First-principles data

high quartz (O2Si) by LDA => total energy with respect to the P6422 structure 0.00 meV per atom